First-principles data

PBEsol ΔSCF on r2SCAN+rVV10 geometries predicts that a C atom (in C7H6O; bonded to H and 2 C; one of 5 alike) of reacted benzaldehyde (inserted into a surface Si-O bond) on dehydrated a-SiO<sub>2</sub> surface carrying free OH groups (1.4 per nm²) alongside strained, exposed Si atoms (coverage 0.69 per nm²) (remark: not checked against measurements; one small patch, and a learned potential made the glass; the surface is metastable, as it has a lower form; other products may be lower) has a core-level C 1s binding-energy shift (relative to C bonded to H and 2 C in gaseous benzaldehyde, 1.39 and 1.39 Å from its heavy neighbours) of -1.02 eV.